Calculated properties

Q: What does r²SCAN give for the fcc copper(331) surface?
A: The surface energy is 1.8 J/m2.
As measured, Cu (Fm-3m) has a mean surface energy of 1.67 J/m² (near melting point).